Calculated properties

We ran DFT-r2SCAN on Ag3Zn12Al [P4/mmm, tetragonal] and found that its resistivity times mean free path along worst axis is 10.6 ×10⁻¹⁶ Ω m².
When HfZrTiNi2Pd2As4 [Pm, monoclinic] is calculated with DFT-r2SCAN, the resistivity times mean free path along worst axis is 160 ×10⁻¹⁶ Ω m².
We ran DFT-r2SCAN on Sr3Ag3Ga [C2/m, monoclinic] and found that its resistivity times mean free path along worst axis is 42.1 ×10⁻¹⁶ Ω m².
When La6PaO12 [R-3, rhombohedral] is calculated with DFT-r2SCAN, the resistivity times mean free path along worst axis is 240 ×10⁻¹⁶ Ω m² and the spin polarisation of current is -100 %.
When Er4Co3Ga16 [P4/mmm, tetragonal] is calculated with DFT-r2SCAN, the resistivity times mean free path along worst axis is 96.8 ×10⁻¹⁶ Ω m².
When FeNi4Cu [Pmmm] is calculated with DFT-r2SCAN, the resistivity times mean free path along worst axis is 11.5 ×10⁻¹⁶ Ω m² and the spin polarisation of current is 67 %.
We ran DFT-r2SCAN on Ta5MnFe4 [P4/mmm, tetragonal] and found that its resistivity times mean free path along worst axis is 15.9 ×10⁻¹⁶ Ω m² and its spin polarisation of current is 44 %.
When Ca2NiRh4Sb3 [P-4m2, tetragonal] is calculated with DFT-r2SCAN, the resistivity times mean free path along worst axis is 25.4 ×10⁻¹⁶ Ω m² and the spin polarisation of current is 40 %.
When BaAu7Ge2 [Cmmm, orthorhombic] is calculated with DFT-r2SCAN, the resistivity times mean free path along worst axis is 26.2 ×10⁻¹⁶ Ω m².
When Cu2TiS4 [Imma, orthorhombic] is calculated with DFT-r2SCAN, the resistivity times mean free path along worst axis is 221 ×10⁻¹⁶ Ω m².
When MgHf5 [P-62m, hexagonal] is calculated with DFT-r2SCAN, the resistivity times mean free path along worst axis is 32.1 ×10⁻¹⁶ Ω m².
We ran DFT-r2SCAN on Sr2Al7Sn [P-4m2, tetragonal] and found that its resistivity times mean free path along worst axis is 90.1 ×10⁻¹⁶ Ω m².
We ran DFT-r2SCAN on Mg2In5 [C2/c, monoclinic] and found that its resistivity times mean free path along worst axis is 12.0 ×10⁻¹⁶ Ω m².
When Sc2Rh5Te [Pbam, orthorhombic] is calculated with DFT-r2SCAN, the resistivity times mean free path along worst axis is 49.3 ×10⁻¹⁶ Ω m².
When Mg5Ni6Ge [Immm] is calculated with DFT-r2SCAN, the resistivity times mean free path along worst axis is 11.5 ×10⁻¹⁶ Ω m².
We ran DFT-r2SCAN on Ba4Zn3Ga5 [P-6m2, hexagonal] and found that its resistivity times mean free path along worst axis is 444 ×10⁻¹⁶ Ω m² and its spin polarisation of current is -3 %.
We ran DFT-r2SCAN on La2ZnSi [Imm2] and found that its resistivity times mean free path along worst axis is 25.8 ×10⁻¹⁶ Ω m².
We ran DFT-r2SCAN on La3Al2Ge2 [Immm, orthorhombic] and found that its resistivity times mean free path along worst axis is 204 ×10⁻¹⁶ Ω m².
When Y4RuZn3 [Pmmm, orthorhombic] is calculated with DFT-r2SCAN, the resistivity times mean free path along worst axis is 21.2 ×10⁻¹⁶ Ω m².
When CaLaAu2 [P2_1/m, monoclinic] is calculated with DFT-r2SCAN, the resistivity times mean free path along worst axis is 23.5 ×10⁻¹⁶ Ω m².
When Pt2Cu5Au2 [C2/m, monoclinic] is calculated with DFT-r2SCAN, the resistivity times mean free path along worst axis is 14.0 ×10⁻¹⁶ Ω m².
When MgCo3P2 [C2/m, monoclinic] is calculated with DFT-r2SCAN, the resistivity times mean free path along worst axis is 102 ×10⁻¹⁶ Ω m².
We ran DFT-r2SCAN on NaCe4N5 [C2/m, monoclinic] and found that its resistivity times mean free path along worst axis is 209 ×10⁻¹⁶ Ω m² and its spin polarisation of current is 21 %.
We ran DFT-r2SCAN on Hf4NbC5 [R-3m] and found that its resistivity times mean free path along worst axis is 23.2 ×10⁻¹⁶ Ω m².
When HfPd12Sn3 [P4/mmm, tetragonal] is calculated with DFT-r2SCAN, the resistivity times mean free path along worst axis is 46.7 ×10⁻¹⁶ Ω m².
When TiZn2Sn [P4/mmm, tetragonal] is calculated with DFT-r2SCAN, the resistivity times mean free path along worst axis is 16.3 ×10⁻¹⁶ Ω m².
We ran DFT-r2SCAN on Sc4AsPTe2 [P2/m] and found that its resistivity times mean free path along worst axis is 45.7 ×10⁻¹⁶ Ω m².
We ran DFT-r2SCAN on CaPdZn3 [Cmcm] and found that its resistivity times mean free path along worst axis is 18.2 ×10⁻¹⁶ Ω m².
When La2RhPd3P4 [P-4m2, tetragonal] is calculated with DFT-r2SCAN, the resistivity times mean free path along worst axis is 51.8 ×10⁻¹⁶ Ω m².
When Ni6GaAs [P4/mmm, tetragonal] is calculated with DFT-r2SCAN, the resistivity times mean free path along worst axis is 26.1 ×10⁻¹⁶ Ω m² and the spin polarisation of current is 8 %.
When Mg3CuGa3 [C2/m, monoclinic] is calculated with DFT-r2SCAN, the resistivity times mean free path along worst axis is 18.0 ×10⁻¹⁶ Ω m².
When Hf3Pd2CuZn3 [P-62m, hexagonal] is calculated with DFT-r2SCAN, the resistivity times mean free path along worst axis is 28.6 ×10⁻¹⁶ Ω m².